Task: estimate the r2SCAN+SOC result for the (100) surface of BaCaLa (P4/nmm) (3.9 Å film) (remark: doubtful: a label or description may not fit the structure that was computed).
Answer: density of states within about 0.2 eV of the Fermi level 1.719 states/eV per atom

Q: What does DFT-r2SCAN give for the (1 1 0) surface of Al2LaPt3 (Cmcm) (6.3 Å film)?
A: The density of states within about 0.2 eV of the Fermi level is 0.586 states/eV per atom.